Crystal  Symmetry  System  Method  Remark  Ionization potential [eV]
Sr₂PdO₃(001) surface  Immm, no. 71  -  r2SCAN+rVV10  -  3.01
CaMgS₂(101̄4) surface  R3̄m, no. 166  -  r2SCAN+rVV10  -  5.29
chalcopyrite cadmium tin phosphide(110) surface  I4̄2d, no. 122  -  r²SCAN  -  5.48
SrTi₃O₇(100) surface  P2₁/m, no. 11  -  r²SCAN  -  6.92
Cu₂BeSiTe₄(010) surface  Pc, no. 7  -  r²SCAN  -  4.89
La₅Se₄S₄(130) surface  I4̄, no. 82  -  r2SCAN+rVV10  -  5.03
PaVO₅(210) surface  Pma2, no. 28  -  r²SCAN  -  7.23
W2MoCl6  Cmce  (100) surface  r2SCAN+rVV10  -  7.04
KSn₂I₄Br(101) surface  I4/mcm, no. 140  -  r²SCAN  -  6.06
Na₃Be₂ZnP₃(001) surface  Cmcm, no. 63  -  r²SCAN  -  1.84
PbGeS₄(010) surface  P2₁/c, no. 14  -  r²SCAN  -  6.48
Cu3OCl2  Imm2  (010) surface  r²SCAN  -  5.81
CuAu-ordered copper aluminum disulfide(001) surface  -  -  r2SCAN+rVV10  -  4.93
Y₃BiS₆(111) surface  Ia3̄, no. 206  -  r²SCAN  -  5.82
Sr₂₁Gd₂O₂₄(001) surface  P2/m, no. 10  -  r²SCAN  -  3.66
BaTbCuSeS₂(101) surface  Pnma, no. 62  -  r²SCAN  4f levels left out  4.83